Computed values

[PBE0-D3(BJ)/SMD//B3LYP-D4] the aqueous cleavage of the Si-C bond of Si(OSiH3)2(OH)-CH3 (a cluster model of a low-k organosilicate) by H3PO4, 3 further explicit waters, etchant at 1 mol/L, direct path with no adduct (remark: this method missed its lab check): Gibbs energy of the reactant complex relative to the separated reactants (25 °C) = 19.7 kJ/mol, Gibbs energy of the transition state relative to the separated reactants (Si-O forms, Si-C breaks and 3 H transfers, 25 °C) = 182.8 kJ/mol, Gibbs energy of the product complex relative to the separated reactants (25 °C) = -66.6 kJ/mol
[r²SCAN-D4/SMD//B3LYP-D4] aq. HO2⁻ oxidation of Si(SiH3)(OH)2-SiH3 (Si-Si bond, Si cluster model), explicit solvation by 2 extra waters, 1 molar etchant, oxidation in more than one elementary step (remark: this method missed its lab check): Gibbs energy of the reactant complex relative to the separated reactants (25 °C) = -14.2 kJ/mol, Gibbs energy of the first transition state relative to the separated reactants (Si-O forms, 25 °C) = 12.3 kJ/mol, Gibbs energy of the intermediate relative to the separated reactants (adduct, 25 °C) = -4.5 kJ/mol, Gibbs energy of the second transition state relative to the separated reactants (Si-O forms, Si-Si breaks, O-O breaks and H transfer, 25 °C) = -16.4 kJ/mol, Gibbs energy of the product complex relative to the separated reactants (25 °C) = -548.3 kJ/mol
[r²SCAN-D4/SMD//B3LYP-D4] Ge-Ge bond oxidation of Ge(OH)3-GeH3 (germanium cluster model) by H2O2 with HCl in aqueous solution, 3 more explicit waters, c(etchant) = 1 mol/L, etchant preassembled, oxidation in multiple steps (remark: this method missed its lab check): Gibbs energy of the reactant complex relative to the separated reactants (25 °C) = 10.4 kJ/mol, Gibbs energy of the first transition state relative to the separated reactants (Ge-Cl forms and Ge-Ge breaks, 25 °C) = 54.6 kJ/mol, Gibbs energy of the intermediate relative to the separated reactants (with the bond broken and nothing in its place, 25 °C) = 45.2 kJ/mol, Gibbs energy of the second transition state relative to the separated reactants (2 Ge-O bonds form, Ge-Cl breaks and O-O breaks, 25 °C) = 78.3 kJ/mol, Gibbs energy of the product complex relative to the separated reactants (25 °C) = -360.7 kJ/mol
[ωB97M-V/SMD//B3LYP-D4] aqueous reaction of H3PO4 with NbO(OH)2-NHNbO(OH)2 (a model cluster for the oxidised surface of niobium nitride) that breaks the Nb–N bond, 3 additional explicit H₂O, etchant at 1 mol L⁻¹, path starting with binding of the new group at the metal center (remark: this method missed its lab check; includes the metal's uptake of water; the metal may hold too few waters; forms with a further bridge, which can be much lower, were left out): Gibbs energy of the reactant complex relative to the separated reactants (25 °C) = -75.2 kJ/mol, Gibbs energy of the first transition state relative to the separated reactants (Nb-O forms, 25 °C) = -60.8 kJ/mol, Gibbs energy of the first intermediate relative to the separated reactants (with the bond whole and a new group other than water on the metal, 25 °C) = -72.0 kJ/mol, Gibbs energy of the second transition state relative to the separated reactants (H transfer, 25 °C) = -53.3 kJ/mol, Gibbs energy of the second intermediate relative to the separated reactants (with the bond whole and a new group other than water on the metal, 25 °C) = -108.6 kJ/mol, Gibbs energy of the third transition state relative to the separated reactants (Nb-N breaks, 25 °C) = -79.7 kJ/mol
[LC-ωPBE-D3(BJ)/SMD//B3LYP-D4] In–As bond cleavage in In(OH)2(H2O)-AsH2 (a cluster model of InAs) by HF in aqueous solution, 2 additional explicit H₂O, etchant at 1 mol L⁻¹, path starting with binding of the new group at the metal center (remark: this method missed its lab check; includes the metal's uptake of water; the metal may hold too few waters): Gibbs energy of the reactant complex relative to the separated reactants (25 °C) = -13.7 kJ/mol, Gibbs energy of the first transition state relative to the separated reactants (In-F forms, 25 °C) = 9.1 kJ/mol, Gibbs energy of the first intermediate relative to the separated reactants (with the bond whole and a new group other than water on the metal, 25 °C) = -30.2 kJ/mol, Gibbs energy of the second transition state relative to the separated reactants (2 H transfers, 25 °C) = 53.9 kJ/mol, Gibbs energy of the second intermediate relative to the separated reactants (with the bond whole and a new group other than water on the metal, 25 °C) = 11.1 kJ/mol, Gibbs energy of the third transition state relative to the separated reactants (In-As breaks, 25 °C) = 21.9 kJ/mol
[r²SCAN-D4/SMD//B3LYP-D4] the aqueous oxidation of the Si-Si bond of Si(OH)3-Si(SiH3)3 (a cluster model of silicon) by peracetic acid, 3 further explicit waters, etchant at 1 mol/L, multistep oxidation (remark: this method missed its lab check): Gibbs energy of the reactant complex relative to the separated reactants (25 °C) = 11.3 kJ/mol, Gibbs energy of the first transition state relative to the separated reactants (Si-O forms and H transfer, 25 °C) = 57.6 kJ/mol, Gibbs energy of the first intermediate relative to the separated reactants (adduct, 25 °C) = 43.1 kJ/mol, Gibbs energy of the second intermediate relative to the separated reactants (adduct, 25 °C) = 37.7 kJ/mol, Gibbs energy of the third transition state relative to the separated reactants (Si-O forms, Si-Si breaks, O-O breaks and H transfer, 25 °C) = 27.6 kJ/mol, Gibbs energy of the product complex relative to the separated reactants (25 °C) = -490.1 kJ/mol
[ωB97M-V/C-PCM//B3LYP-D4] SiH(GeH3)(OH)-GeH3 Si-Ge bond oxidation by peracetic acid (PAA) with HF in water, cluster model of SiGe, 3 more explicit waters, c(etchant) = 1 mol/L, etchant preassembled, oxidation in multiple steps (remark: this method missed its lab check): Gibbs energy of the reactant complex relative to the separated reactants (25 °C) = 23.4 kJ/mol, Gibbs energy of the first transition state relative to the separated reactants (Si-O forms and H transfer, 25 °C) = 71.2 kJ/mol, Gibbs energy of the intermediate relative to the separated reactants (adduct, 25 °C) = 70.9 kJ/mol, Gibbs energy of the second transition state relative to the separated reactants (Ge-O forms, Si-Ge breaks, O-O breaks and 2 H transfers, 25 °C) = 82.4 kJ/mol, Gibbs energy of the product complex relative to the separated reactants (25 °C) = -430.8 kJ/mol
[LC-ωPBE-D3(BJ)/SMD//B3LYP-D4] breaking of the silicon-silicon bond in SiH2(SiH3)-SiH3 (a molecular model of silicon) by the HF2⁻ ion in water, associative pathway, 6 additional explicit waters, etchant concentration 1 mol/L (remark: this method missed its lab check): Gibbs energy of the reactant complex relative to the separated reactants (25 °C) = 29.1 kJ/mol, Gibbs energy of the first transition state relative to the separated reactants (Si-F forms, 25 °C) = 78.3 kJ/mol, Gibbs energy of the first intermediate relative to the separated reactants (adduct, 25 °C) = 71.9 kJ/mol, Gibbs energy of the second intermediate relative to the separated reactants (with the bond broken and a new group on the center, 25 °C) = 120.7 kJ/mol, Gibbs energy of the third intermediate relative to the separated reactants (with the bond broken and a new group on the center, 25 °C) = 114.9 kJ/mol, Gibbs energy of the product complex relative to the separated reactants (25 °C) = -43.7 kJ/mol
[LC-ωPBE-D3(BJ)/SMD//B3LYP-D4] aqueous oxidation of the Si-Si bond of SiH-Si at a corner of a ten-atom cage cut from silicon and capped with H, as on a (111) face (a cluster model of silicon) by H2SO5, 3 additional explicit water molecules, 1 M preassociated etchant, single-step oxidation (remark: this method missed its lab check): Gibbs energy of the reactant complex relative to the separated reactants (25 °C) = 22.4 kJ/mol, Gibbs energy of the transition state relative to the separated reactants (2 Si-O bonds form, Si-Si breaks, O-O breaks and 2 H transfers, 25 °C) = 159.9 kJ/mol, Gibbs energy of the product complex relative to the separated reactants (25 °C) = -438.6 kJ/mol
[ωB97M-V/C-PCM//B3LYP-D4] aqueous cleavage of the Si-O bond of Si-OH at a corner of the cage Si4O6, whose other corners bear H (a cluster model of SiO2) by OH⁻, associative pathway, 3 additional explicit waters, etchant concentration 1 mol/L (remark: this method missed its lab check): Gibbs energy of the reactant complex relative to the separated reactants (25 °C) = -37.4 kJ/mol, Gibbs energy of the first transition state relative to the separated reactants (Si-O forms and 2 H transfers, 25 °C) = 24.0 kJ/mol, Gibbs energy of the first intermediate relative to the separated reactants (adduct, 25 °C) = -29.1 kJ/mol, Gibbs energy of the second transition state relative to the separated reactants (Si-O forms and 2 H transfers, 25 °C) = 28.4 kJ/mol, Gibbs energy of the second intermediate relative to the separated reactants (adduct, 25 °C) = -12.5 kJ/mol, Gibbs energy of the third transition state relative to the separated reactants (Si-O breaks, 25 °C) = -8.5 kJ/mol
[PBE0-D3(BJ)/SMD//B3LYP-D4] Si–N bond-breaking reaction in the etching of SiCN by aqueous OH⁻ with N(CH3)4⁺, modeled by the Si(CH3)2(NH2)-NHSiH3 cluster, 3 more waters included explicitly, 1 mol dm⁻³ etchant with its components already associated, proceeds associatively (remark: this method missed its lab check): Gibbs energy of the reactant complex relative to the separated reactants (25 °C) = 18.7 kJ/mol, Gibbs energy of the first transition state relative to the separated reactants (Si-O forms, 25 °C) = 68.6 kJ/mol, Gibbs energy of the intermediate relative to the separated reactants (adduct, 25 °C) = 64.8 kJ/mol, Gibbs energy of the second transition state relative to the separated reactants (Si-N breaks and H transfer, 25 °C) = 78.2 kJ/mol, Gibbs energy of the product complex relative to the separated reactants (25 °C) = -24.1 kJ/mol
[LC-ωPBE-D3(BJ)/SMD//B3LYP-D4] aqueous-phase Si–O bond scission in the SiO2 model cluster Si(OSiH3)3-OH by H2O with the assistance of ethylenediamine (EDA), associative pathway, 3 additional explicit waters, etchant concentration 1 mol/L (remark: this method missed its lab check): Gibbs energy of the reactant complex relative to the separated reactants (25 °C) = -10.1 kJ/mol, Gibbs energy of the first transition state relative to the separated reactants (Si-O forms and H transfer, 25 °C) = 45.2 kJ/mol, Gibbs energy of the first intermediate relative to the separated reactants (adduct, 25 °C) = 38.3 kJ/mol, Gibbs energy of the second intermediate relative to the separated reactants (adduct, 25 °C) = 17.5 kJ/mol, Gibbs energy of the third transition state relative to the separated reactants (H transfer, 25 °C) = 40.8 kJ/mol, Gibbs energy of the third intermediate relative to the separated reactants (adduct, 25 °C) = 38.5 kJ/mol
[r²SCAN-D4/SMD//B3LYP-D4] neutral hydrolysis of the Si–C bond of the SiC or SiCO model cluster SiF3-CH2Si(OH)3 in water, model with 3 extra explicit waters, reacting associatively in pure water (remark: this method missed its lab check): Gibbs energy of the reactant complex relative to the separated reactants (25 °C) = 2.2 kJ/mol, Gibbs energy of the intermediate relative to the separated reactants (adduct, 25 °C) = 12.5 kJ/mol, Gibbs energy of the second transition state relative to the separated reactants (Si-C breaks and 2 H transfers, 25 °C) = 134.3 kJ/mol, Gibbs energy of the product complex relative to the separated reactants (25 °C) = -80.0 kJ/mol
[PBE0-D3(BJ)/SMD//B3LYP-D4] Ge–O bond cleavage in Ge(OGeH3)2(OH)-OGeH3 (a cluster model of GeO2) by HF in aqueous solution, associative pathway, 3 additional explicit waters, etchant concentration 1 mol/L (remark: this method missed its lab check): Gibbs energy of the reactant complex relative to the separated reactants (25 °C) = 8.5 kJ/mol, Gibbs energy of the first transition state relative to the separated reactants (Ge-F forms, 25 °C) = 46.9 kJ/mol, Gibbs energy of the first intermediate relative to the separated reactants (adduct, 25 °C) = 26.8 kJ/mol, Gibbs energy of the second transition state relative to the separated reactants (H transfer, 25 °C) = 32.6 kJ/mol, Gibbs energy of the second intermediate relative to the separated reactants (adduct, 25 °C) = 16.3 kJ/mol, Gibbs energy of the third intermediate relative to the separated reactants (adduct, 25 °C) = 18.1 kJ/mol
[r²SCAN-D4/SMD//B3LYP-D4] aqueous cleavage of the Si-O bond of Si(OH)2-O in the ring Si(OH)2O(SiH2O)2 (a cluster model of strained SiO2) by two HF, 3 more waters included explicitly, 1 mol dm⁻³ etchant with its components already associated, proceeds associatively (remark: this method missed its lab check): Gibbs energy of the reactant complex relative to the separated reactants (25 °C) = 15.8 kJ/mol, Gibbs energy of the first transition state relative to the separated reactants (Si-F forms, 25 °C) = 48.7 kJ/mol, Gibbs energy of the intermediate relative to the separated reactants (adduct, 25 °C) = 33.3 kJ/mol, Gibbs energy of the second transition state relative to the separated reactants (Si-O breaks and 3 H transfers, 25 °C) = 40.6 kJ/mol, Gibbs energy of the product complex relative to the separated reactants (25 °C) = -5.9 kJ/mol
[r²SCAN-D4/SMD//B3LYP-D4] cluster-model (Si10, H-capped, (100)-like) edge SiH(OH)-Si bond under oxidation by H2O2 with NH3 in aqueous solution, 3 more explicit waters, c(etchant) = 1 mol/L, etchant preassembled, oxidation in multiple steps (remark: this method missed its lab check): Gibbs energy of the reactant complex relative to the separated reactants (25 °C) = 5.7 kJ/mol, Gibbs energy of the first transition state relative to the separated reactants (Si-O forms, 25 °C) = 39.1 kJ/mol, Gibbs energy of the intermediate relative to the separated reactants (adduct, 25 °C) = 28.6 kJ/mol, Gibbs energy of the second transition state relative to the separated reactants (Si-O forms, Si-Si breaks, O-O breaks and H transfer, 25 °C) = 11.8 kJ/mol, Gibbs energy of the product complex relative to the separated reactants (25 °C) = -481.3 kJ/mol
[r²SCAN-D4/SMD//B3LYP-D4] Si-C bond rupture in the SiF3-CH2Cl model cluster by OH⁻(aq), representing a pristine or plasma-processed low-k film, associative pathway, 3 additional explicit waters, etchant concentration 1 mol/L (remark: this method missed its lab check): Gibbs energy of the reactant complex relative to the separated reactants (25 °C) = 28.7 kJ/mol, Gibbs energy of the first intermediate relative to the separated reactants (adduct, 25 °C) = -64.6 kJ/mol, Gibbs energy of the second transition state relative to the separated reactants (Si-O forms, 25 °C) = -35.3 kJ/mol, Gibbs energy of the second intermediate relative to the separated reactants (adduct, 25 °C) = -39.7 kJ/mol, Gibbs energy of the third transition state relative to the separated reactants (Si-C breaks and H transfer, 25 °C) = 47.0 kJ/mol, Gibbs energy of the product complex relative to the separated reactants (25 °C) = -169.6 kJ/mol
[r²SCAN-D4/SMD//B3LYP-D4] the aqueous cleavage of the Si-Si bond of SiH(OH)2-SiH3 (a cluster model of silicon) by acid hydrolysis with H3O⁺, 3 further explicit waters, etchant at 1 mol/L, direct path with no adduct (remark: this method missed its lab check; probably too high, as the hydronium must stay beside the bond): Gibbs energy of the reactant complex relative to the separated reactants (25 °C) = 22.2 kJ/mol, Gibbs energy of the transition state relative to the separated reactants (Si-O forms, Si-Si breaks and 3 H transfers, 25 °C) = 135.7 kJ/mol, Gibbs energy of the product complex relative to the separated reactants (25 °C) = -72.6 kJ/mol
[ωB97M-V/SMD//B3LYP-D4] the aqueous cleavage of the Si-H bond of Si(OSiH3)2(SiH3)-H (a cluster model of silicon's native oxide) by NH2O⁻, 3 further explicit waters, etchant at 1 mol/L, associative path (remark: this method missed its lab check): Gibbs energy of the reactant complex relative to the separated reactants (25 °C) = 26.2 kJ/mol, Gibbs energy of the intermediate relative to the separated reactants (adduct, 25 °C) = -22.3 kJ/mol, Gibbs energy of the second transition state relative to the separated reactants (Si-H breaks and H transfer, 25 °C) = 29.6 kJ/mol, Gibbs energy of the product complex relative to the separated reactants (25 °C) = -102.3 kJ/mol
[LC-ωPBE-D3(BJ)/SMD//B3LYP-D4] aqueous cleavage of the Si-O bond of Si(C(CH3)3)(CH3)2-OSiH3 (a cluster model of a silylated oxide or low-k film) by H3PO4, 3 more waters included explicitly, 1 mol dm⁻³ etchant, proceeds directly with no adduct (remark: this method missed its lab check): Gibbs energy of the reactant complex relative to the separated reactants (25 °C) = 24.7 kJ/mol, Gibbs energy of the transition state relative to the separated reactants (Si-O forms, Si-O breaks and 3 H transfers, 25 °C) = 131.5 kJ/mol, Gibbs energy of the product complex relative to the separated reactants (25 °C) = 11.2 kJ/mol
[ωB97M-V/SMD//B3LYP-D4] H2O2-induced Si–Ge bond oxidation with F⁻ participation in aqueous medium for a cluster mimicking SiGe (SiH(OH)2-GeH3), 3 more explicit waters, c(etchant) = 1 mol/L, etchant preassembled, oxidation in multiple steps (remark: this method missed its lab check): Gibbs energy of the reactant complex relative to the separated reactants (25 °C) = 7.7 kJ/mol, Gibbs energy of the first transition state relative to the separated reactants (Si-F forms, 25 °C) = 31.2 kJ/mol, Gibbs energy of the first intermediate relative to the separated reactants (adduct, 25 °C) = 21.7 kJ/mol, Gibbs energy of the second intermediate relative to the separated reactants (with the bond broken and a new group on the center, 25 °C) = -7.8 kJ/mol, Gibbs energy of the third transition state relative to the separated reactants (Ge-O forms, O-O breaks and 2 H transfers, 25 °C) = 43.2 kJ/mol, Gibbs energy of the product complex relative to the separated reactants (25 °C) = -466.4 kJ/mol
[PBE0-D3(BJ)/SMD//B3LYP-D4] hydrolytic cleavage of the tin–oxygen bond of the SnO2 model compound Sn(OH)F2-OSn(OH)3 by H3O⁺ in aqueous acid, explicit solvation by 3 extra waters, 1 molar etchant, hydrolytic mechanism (remark: this method missed its lab check; includes the metal's uptake of water; the metal may hold too few waters; forms with a further bridge, which can be much lower, were left out): Gibbs energy of the reactant complex relative to the separated reactants (25 °C) = -113.4 kJ/mol, Gibbs energy of the transition state relative to the separated reactants (Sn-O breaks, 25 °C) = -57.6 kJ/mol, Gibbs energy of the product complex relative to the separated reactants (25 °C) = -85.4 kJ/mol
[r²SCAN-D4/SMD//B3LYP-D4] aqueous-phase oxidation of the silicon–germanium bond in SiH(GeH3)(OH)-GeH3 (a model cluster for SiGe) using H2O2 as the oxidant along with NH3, 3 more explicit waters, c(etchant) = 1 mol/L, etchant preassembled, oxidation in multiple steps (remark: this method missed its lab check): Gibbs energy of the reactant complex relative to the separated reactants (25 °C) = 9.5 kJ/mol, Gibbs energy of the first transition state relative to the separated reactants (Si-O forms and H transfer, 25 °C) = 30.6 kJ/mol, Gibbs energy of the intermediate relative to the separated reactants (adduct, 25 °C) = 25.2 kJ/mol, Gibbs energy of the second transition state relative to the separated reactants (Ge-O forms, Si-Ge breaks, O-O breaks and H transfer, 25 °C) = 9.1 kJ/mol, Gibbs energy of the product complex relative to the separated reactants (25 °C) = -430.9 kJ/mol
[ωB97M-V/C-PCM//B3LYP-D4] the aqueous oxidation of the Si-C bond of Si(OSiH3)2(OH)-CH3 (a cluster model of a low-k organosilicate) by H2O2, 3 further explicit waters, etchant at 1 mol/L, multistep oxidation (remark: this method missed its lab check): Gibbs energy of the reactant complex relative to the separated reactants (25 °C) = 24.3 kJ/mol, Gibbs energy of the intermediate relative to the separated reactants (adduct, 25 °C) = 112.5 kJ/mol, Gibbs energy of the product complex relative to the separated reactants (25 °C) = -306.9 kJ/mol